Simulation summary

GGA-PBE gives Ge1 O6 Sn1 Zn2 in R3, rhombohedral an excess enthalpy over a mechanical mixture of R-3 ZnGeO3 and R-3 ZnSnO3 of 10.05 meV atom⁻¹ and a harmonic average of the effective mass of holes over crystal directions of 2.296 m_e.